Calculated properties

We ran r2SCAN on the (001) surface of CaRuO3 in Pnma (10.6 Å film) and found that its net moment is 0.4 μB/atom.
When ZnHg₃S₄ in Cm is calculated with HSE06, the mean electron mass is 0.09 m_e.
We ran r2SCAN on In_{Sn} in Sn₂Ag₅Au₅ in C2/m (1 in every 6 substituted) and found that its density of states within about 0.4 eV of the Fermi level is 0.277 states/eV per atom.
When a neutral Ba vacancy in BaGa2Se2Te2 in Cccm (42-atom cell, from the pure elements) is calculated with PET-MAD-S 1.6 (machine-learned potential), the defect formation energy is 6.2 eV.
When Cr substituting for Cu in CuAlTe2 in I-42d (1 in 8) is calculated with PBEsol, the net spin moment of the cell is 4.999 μB and the largest spin moment on one atom is 3.883 μB.
When a neutral Au vacancy (next to 10 Au and 2 Pt) in PtAu7 in Fm-3m (32-atom cell) is calculated with HSE06, the density of states within about 0.4 eV of the Fermi level is 0.225 states/eV per atom.
When Zn_{Al} in Al₂GaP₂Sb in I4̄m2 (1 in every 10 substituted) is calculated with r2SCAN+D3(BJ)-ATM, the calculated gap between filled and empty levels is 0.000 eV.
When Hf substituting for Cu in CuMoO4-III in P-1 (1 in 4) is calculated with LC-ωPBE (remark: not the ground state), the calculated gap between filled and empty levels is 4.508 eV, the net spin moment of the cell is 1 μB and the largest spin moment on one atom is 0.807 μB.
Experiment gives bulk C (diamond, Fd-3m) a smallest direct gap of 7.4 eV (single crystal, 300 K, type IIa, optical). We ran r2SCAN on the (111) surface of cubic diamond (C) (10.3-Å-thick slab passivated with hydrogen) and found that its calculated smallest direct gap is 3.192 eV.
We ran PET-OMAD-S (machine-learned potential) on InCu₂SeS₂ in Cc and found that its shear modulus (Hill average) is 18.38 GPa, its Young's modulus (Hill average) is 50.94 GPa, its Poisson's ratio (Hill average) is 0.385, its longitudinal speed of sound in a polycrystal is 4.338 km/s, its transverse speed of sound in a polycrystal is 1.874 km/s and its elastic Debye temperature is 230.8 K.
We ran PBEsol on SnSrF₆(001) surface in Fm3̄m (17.5 Å thick film) and found that its electron affinity is 4.0 eV.
We ran MGGAC on NiMnFeCa₄C₅ in Cm and found that its density of states within about 0.4 eV of the Fermi level is 0.371 states/eV per atom, its spin polarisation near the Fermi level is -38.11 % and its largest spin moment on one atom is 3.120 μB.
We ran PBEsol on Se_{S} (next to 1 Ag, 2 Y and 1 Zr) in ZrAgYS₄ in Imma (1 in every 16 substituted) and found that its substitution energy is 0.5 eV.
When Al₄InAs₄Sb(112̄0) surface in R3m (8.3 Å thick film) is calculated with rev-vdW-DF2, the calculated smallest direct gap is 1.333 eV.
We ran r2SCAN on ZrTi7O4 in P3m1 and found that its calculated band gap is 0.0 eV.
We ran HSE06+BSE on CdZnLi₈N₄ in P2/m and found that its median energy of the optical transitions is 4.743 eV.